First-principles data

[DFT (PBEsol)] Hg₂Pt (P4/mmm), +1.5% uniaxial strain along [110] (remark: without LO-TO splitting): top zone-centre optical mode = 168 cm-1
[PBE+D3(BJ)] ordered W₀.₅Mo₀.₅S₂ (Pmma), at 3 GPa: unit cell dimension a = 11.74 Å, cell length b = 3.127 Å, lattice parameter c = 5.417 Å, theoretical density = 6.813 g cm⁻³, mean nearest-neighbour distance = 2.393 Å, minimum first-shell coordination distance d_min of S = 2.391 Å
[DFT (PBEsol)] ordered Zr₀.₅Ti₀.₅Se₂ (P4̄m2): formation energy = -0.93 eV atom⁻¹
[r2SCAN meta-GGA] zirconium chloronitride, nanosheet, +1.2% biaxial strain in its plane: electron affinity χ = 4.65 eV
[HSE06 hybrid DFT] ordered ZnS₀.₅Se₀.₅ (P3m1), +1.6% biaxial strain in the (0001) plane, other dimensions held: calculated lowest direct bandgap = 2.562 eV
[MACE-MPA-0 (machine-learned potential)] lead diphosphate (P2₁/c), +1.5% biaxial strain in the (001) plane: ΔE vs. the undeformed cell = 1.174 meV atom⁻¹, mean biaxial stress (tension positive) = 0.714 GPa
[r2SCAN meta-GGA] Ga₂InAs₃ (P3m1): lowest zone-center optical phonon frequency (negative if imaginary) = 46.34 cm-1
[HSE06@PBE] GaCsS₂-mC16, +2.4% biaxial strain in the (001) plane: calculated lowest direct bandgap = 3.957 eV
[SevenNet-0 (machine-learned potential)] SiGe (P-6m2): cell volume per atom = 22.0 Å³ per atom
[DFT (PBE)] SnTiZrSe₆, nanosheet: ionization potential (IP) = 5.69 eV
[DFT (PBE)] SnLi₂Pb (Fm3̄m): cell volume per atom = 21.6 Å³ per atom
[DFT (PBE)] CaPd2P2 (I4/mmm), +3% biaxial strain in the (001) plane, other dimensions held: density of states N(E) averaged over approximately E_F ± 0.2 eV = 0.367 states/eV per atom
[r2SCAN meta-GGA] GaMo₄Se₈ (F4̄3m): maximum site-projected spin moment = 0.182 Bohr magnetons
[PBEsol0] ordered PbS₀.₅Te₀.₅ (R3̄m): calculated lowest direct bandgap = 1.413 eV
[DFT (PBEsol)] PbNaKN₂ (P4̄m2), +1.5% uniaxial strain along [110]: calculated electronic band gap = 0.00 eV
[r²SCAN+D3(BJ)] GaIn₃Te₂Se₂ (P3m1), +2.4% biaxial strain in the (0001) plane, other dimensions held: mean nearest-neighbour distance = 2.708 Å, minimum first-shell coordination distance d_min of Te = 2.816 Å, distance from Te to its farthest first-shell neighbor = 2.819 Å